{"compound": "Zr3TaN4", "space_group": "R-3m", "method": "DFT (r2SCAN)", "net spin moment [μB per atom]": 0.00}
{"compound": "Pb5Bi4", "space_group": "C2/m", "system": "(11-3) facet", "method": "r2SCAN+rVV10", "workfunction [eV]": 3.93}